| Compound | Case | Method | Remark | Result |
|---|---|---|---|---|
| a-SiO2 with an OH site density of 4.1 sites/nm² | reaction O-[C3H9Si]* + MoCp2H2 → O-MoH(C5H5)2* + [C3H9Si]H (MoCp2H2 = bis(cyclopentadienyl)dihydridomolybdenum) at a full inhibitor layer of (dimethylamino)trimethylsilane (bound by SiMe3(NMe2) + H* → SiC3H9* + C2H7N; 2.8 per nm²), in-plane cell area 1.45 nm² | HSE06-D3(BJ)//r2SCAN+rVV10 | not checked against measurements; a spectator ligand has slipped on or left its metal; one patch of a glass that a learned potential made; the slab has a lower form | saddle-point energy relative to the isolated reactants 3.22 eV; activation energy from the adsorbed state 3.86 eV |
| W (110), bare | reaction AlCl3 → AlCl2* + Cl* at a full inhibitor layer of butanethiol (bound by BuSH → C4H9* + S* + ½ H2; 2.7 per nm²), in-plane cell area 1.48 nm² | r2SCAN+rVV10 | not checked against measurements; an unconfirmed saddle; the inhibitors move aside, over an unknown barrier | saddle-point energy relative to the isolated reactants -1.49 eV; activation energy from the adsorbed state 0.35 eV |
| amorphous HfO2 with 6.7 OH per nm² | reaction [C4H10O3P]H* + HfCp(NMe2)3 → [C4H10O3P]Hf(C5H5)(NMe2)2* + HNMe2 (HfCp(NMe2)3 = (cyclopentadienyl)tris(dimethylamido)hafnium) at a full inhibitor layer of butylphosphonic acid (bound by BuPO3H2 + OH* → PC4H10O3* + H2O; 3.3 per nm²), 1.19 nm² cell | ωB97M-V//r2SCAN+rVV10 | not checked against measurements; one patch of a glass that a learned potential made; the top may be a constrained point on the way into the layer | saddle-point energy relative to the isolated reactants -0.83 eV |
| a-Al2O3 with an OH site density of 7.2 sites/nm² | reaction O-H* + MoO2Cl2 → O-MoO2Cl* + HCl at a full inhibitor layer of butyltrihydroxysilane (bound by Si(nBu)(OH)3 + OH* → SiC4H11O3* + H2O; 3.6 per nm²), in-plane cell area 1.11 nm² | ωB97M-V//r2SCAN+rVV10 | not checked against measurements; from a constrained structure, not a true saddle; one patch of a glass that a learned potential made; the slab has a lower form | saddle-point energy relative to the isolated reactants 0.32 eV; activation energy from the adsorbed state 1.25 eV |
| amorphous Si3N4 with 4.3×10¹⁴ cm⁻² NH2 and 4.3×10¹⁴ cm⁻² NH | reaction N-H* + Ru(EtCp)2 → N-Ru(EtCp)* + EtCpH (Ru(EtCp)2 = bis(ethylcyclopentadienyl)ruthenium) at a full inhibitor layer of 1,2,4-triazole (bound by triazole + NH2* → C2H2N3* + NH3; 3.4 per nm²), in-plane cell area 1.16 nm² | ωB97M-V//r2SCAN+rVV10 | not checked against measurements; its edge-sharing tetrahedra may be unusually reactive; one patch of a glass that a learned potential made; the slab has a lower form | saddle-point energy relative to the isolated reactants 2.53 eV; activation energy from the adsorbed state 3.54 eV; change in transition-state energy due to the inhibitor (inhibited − uninhibited, most favorable site on each) 0.54 eV; reaction energy before product desorption, relative to the separated reactants 1.15 eV; reaction energy from the separated reactants to the separated products 2.07 eV |
| Ru (0001), bare | reaction HfCp(NMe2)3 → C11H22HfN3* + H* (by C-H scission; HfCp(NMe2)3 = (cyclopentadienyl)tris(dimethylamido)hafnium) at a full inhibitor layer of ethanol (bound by EtOH → C2H5O* + ½ H2; 5.7 per nm²), in-plane cell area 1.57 nm² | r2SCAN+rVV10 | not checked against measurements; an unconfirmed saddle; the inhibitors move aside, over an unknown barrier | saddle-point energy relative to the isolated reactants 0.93 eV; activation energy from the adsorbed state 1.57 eV; change in transition-state energy due to the inhibitor (inhibited − uninhibited, most favorable site on each) 3.98 eV |
| Mo (110), bare | reaction MoCl5 → MoCl5* (between the inhibitors) at a full inhibitor layer of butanethiol (bound by BuSH → C4H9S* + ½ H2; 5.9 per nm²), less one molecule per cell,, in-plane cell area 1.54 nm² | r2SCAN+rVV10 | not checked against measurements; the inhibitors move aside, over an unknown barrier; the top may be a constrained point on the way into the layer | saddle-point energy relative to the isolated reactants -1.65 eV |
| bare Cu(111) | reaction C4H10N* + H2 → BuNH2 + H* at a full inhibitor layer of butylamine (bound by BuNH2 → C4H10N* + ½ H2; 6.1 per nm²), 1.48 nm² cell | r2SCAN+rVV10 | this method missed its lab check on layers' densities and losses; a higher saddle may lie on the way; an unconfirmed saddle; the saddle may be that of another motion | saddle-point energy relative to the isolated reactants 0.69 eV; highest barrier measured from an on-path minimum 0.27 eV |